At the DFT (r2SCAN) level, CsGaS3 (P21/c) shows a ΔE$_{f}$ of -1.00 eV per atom.
At the r2SCAN+rVV10 level, SnTe$_{4}$ (I4$_{1}$/a, No. 88) shows a ΔE$_{f}$ of -0.03 eV per atom.
According to DFT (r2SCAN), MgOHBr (P3m1, No. 156) has a ΔE$_{f}$ of -1.77 eV per atom.
According to DFT (r2SCAN), PdHf$_{4}$Ge$_{4}$ (Pnma, No. 62) has a ΔE$_{f}$ of -0.71 eV per atom.
According to DFT (r2SCAN), AgVMoO5(TeO3) (P2_1/c, no. 14) has a ΔE$_{f}$ of -1.69 eV per atom.
At the r2SCAN+U level, Rh$_{2}$Ni$_{9}$O$_{12}$ (C2/m, No. 12) shows a ΔE$_{f}$ of -1.12 eV per atom.
At the DFT (r2SCAN) level, WTiO$_{4}$ (I4$_{1}$md, No. 109) shows a ΔE$_{f}$ of -2.64 eV per atom.
According to HSEsol, Hg$_{23}$Mg$_{7}$CuBS$_{32}$ (Cm, No. 8) has a ΔE$_{f}$ of -0.54 eV per atom.
According to r2SCAN+U, Mo$_{13}$Li$_{9}$O$_{24}$ (C2/m, No. 12) has a ΔE$_{f}$ of -1.99 eV per atom.
At the DFT (r2SCAN) level, Pt$_{4}$Co$_{5}$Ge (P4/m, No. 83) shows a ΔE$_{f}$ of -0.11 eV per atom.
At the DFT (r2SCAN) level, Li4Sr2YAlSiN6 (Cm) shows a ΔE$_{f}$ of -1.10 eV per atom.
According to DFT (r2SCAN), Zr$_{15}$Hf$_{4}$ScLiO$_{39}$ (P1, No. 1) has a ΔE$_{f}$ of -3.66 eV per atom.